reactant complex of the gas-phase oxidative addition Rh(C2H4)Cp + HF → RhH(C2H4)CpF, singlet spin state by PBE0-D3(BJ)//ωB97X-D3(BJ) (remark: not checked against measurements) → ΔH_298 with respect to the isolated reactants -23.0 kJ/mol
INT2 on the aqueous-phase pathway for Si–N bond breaking by HF in the Si(NH2)3-NH2 cluster model of silicon nitride, 2 further explicit waters, etchant at 1 mol/L, associative path; at this point: adduct by ωB97M-V/SMD//B3LYP-D4 → Wiberg bond order between the central Si and the leaving N 0.39, IAO charge on the central Si atom 1.78 e, leaving-nitrogen IAO charge -0.77 e, Wiberg bond order of the new Si–F bond 0.49
amorphous In-Ga-Zn oxide (In:Ga:Zn = 1:1:4), Zn atom (bonded to 4 O; 3.12 Å from the defect) at an O vacancy with one H 3.0 Å away (charge -1; as H on metal; the missing O was bonded to 1 In and 2 Zn; the metals nearest to the vacant site are In at 1.5 Å, Zn at 1.7 Å, Zn at 2.6 Å, Ga at 3.1 Å and Zn at 3.1 Å) by HSE06 on r2SCAN geometries (remark: such values missed their lab check; a learned potential made the glass; metals trap two of the electrons, and in HSE06 such forms are almost never as stable as charge +1) → nuclear quadrupole coupling constant C_Q of ⁶⁷Zn 23.1 MHz
atomic Si adsorbed on Si-terminated NbSi2(10-12) precovered with 3.9 N per nm², slab cell with a surface area of 1.53 nm² by r2SCAN+rVV10//rev-vdW-DF2 (remark: the same calculation in rev-vdW-DF2 missed its lab check on clean surfaces; the surface itself rearranges; the layer rearranges into a lower form than its reference; the search may have missed a lower arrangement of the layer) → formation energy referenced to gas-phase SiH4 and H2 0.15 eV, change in adsorption energy relative to the clean surface (positive = weaker binding) 0.38 eV